formula	space group	system	theory	remark	result
[Ce(C2H5NO2)(OH)(H2O)5]³⁺ in aqueous solution	-	distorted dodecahedral, singlet, ligand bound by 2 carboxyl O, protonated at amine N; ligand, in any protonation state: glycinate	B3LYP-D4/C-PCM with no outer waters	-	shortest Ce–O(carboxyl) bond length 2.477 Å; longest bond distance between Ce and a carboxyl O of the ligand 2.503 Å; Ce–OH bond length 2.049 Å; shortest Ce–O(aqua) bond length 2.469 Å; longest Ce–O(H2O) bond 2.501 Å
tantalum nitride (TaN)	P-6m2	WC-type phase, compressed in the [2-1-10] direction under uniaxial stress conditions	r2SCAN meta-GGA	past the first instability in r2SCAN	lateral strain normal to both the load axis and [0001] at 22% axial compression 5.3 %; lateral strain normal to both the load axis and [0001] at 22.8% axial compression 5.4 %; lateral strain normal to both the load axis and [0001] at 23.4% axial compression 5.6 %; lateral strain normal to both the load axis and [0001] at 24% axial compression 5.7 %; lateral strain normal to both the load axis and [0001] at 26% axial compression 5.7 %
gaseous IrOCl	-	name: chlorooxoiridium	r²SCAN-D4//ωB97X-D3(BJ)	-	relative electronic energy of the triplet (singlet = 0) 0.43 eV
gaseous MoCp(CO)2	-	name: dicarbonyl(cyclopentadienyl)molybdenum	binary-encounter-Bethe (BEB) theory on Hartree-Fock orbitals with an ωB97M-V threshold	not checked against measurements; its ionization threshold is unsure; Hartree-Fock's electronic state may differ from DFT's	electron-impact ionisation rate coefficient for Maxwellian electrons at kT = 2 eV 1.1e-15 m³/s; electron-impact ionisation rate coefficient for Maxwellian electrons at kT = 3 eV 6.5e-15 m³/s; electron-impact ionisation rate coefficient for Maxwellian electrons at kT = 5 eV 3.3e-14 m³/s; electron-impact ionisation rate coefficient for Maxwellian electrons at kT = 10 eV 1.5e-13 m³/s